DFT results

Within DFT-r2SCAN, a Hg_Zn center in ZrCo2Zn in P4/mmm, No. 123 (sublattice concentration 1/8) is found to have a DOS near E_F (about ±0.4 eV) of 0.308 states/eV per atom.
In3P2As in P63mc was studied in DFT-r2SCAN, where its harmonic mean of the directional hole effective masses equals 0.143 m0.